Computed values

formula	symmetry	case	theory	remark	result
TaSiC2	P3m1	As substituting for C (next to 4 Ta), 1 in 16	DFT (LDA)	-	average DOS within approximately ±0.4 eV of the Fermi level 0.282 states/eV per atom
orthorhombic In₄P₃As	#24	-	PBE+rVV10L	doubtful: it includes the strain energy of another functional's geometry	formation energy -0.20 eV/atom
orthorhombic NbVO₅	#31	-	PET-MAD-S 1.6+D3(BJ) (machine-learned potential)	-	B0 116 GPa
HfTiSi2	Pmn21	-	WC	-	average DOS within approximately ±0.4 eV of the Fermi level 0.349 states/eV per atom
BAlN₂	-	(112̄0) thin film, slab thickness of about 9 Å, indexed in the ordered cell, Al atoms nearest the surface replaced with Sb	DFT-PBEsol	-	E_vac − E_CBM 1.91 eV
monoclinic Ga₃Al₃As₂N₄	#8	-	DFT-PBEsol	-	N–neighbour distance averaged over the 4 closest atoms 1.953 Å; As–neighbour distance averaged over the 4 closest atoms 2.427 Å
Al2PSb	P3m1	(11-20) surface, 14.3 Å film	HSE06@PBE	-	computed bandgap 1.29 eV
molybdenum (Mo)	-	W at a substitutional site (W_Mo), on 1 of 32 sublattice sites	DFT-PBEsol	-	average DOS within approximately ±0.4 eV of the Fermi level 0.634 states/eV per atom
orthorhombic BaSrZrTiO₆	#47	-	rigid-ion Morse (force field)	-	B0 172 GPa
stishovite (silicon dioxide)	#136	substitutional P impurity at the O site (P_O), on 1 of 16 sublattice sites	DFT (LDA)	-	M_tot per cell 1 Bohr magnetons; maximum spin magnetic moment on a single atom 0.329 Bohr magnetons
HfTaNb2N4	P3m1	(11-20) surface, 6.0 Å film	DFT-PBEsol	-	average DOS within approximately ±0.2 eV of the Fermi level 0.612 states/eV per atom
ScNbC2	R-3m	under -0.5% of biaxial strain in the (0001) plane ({111} on the underlying cubic axes)	DFT-PBE	-	lattice parameter a 3.186 Å; c-axis lattice parameter 15.96 Å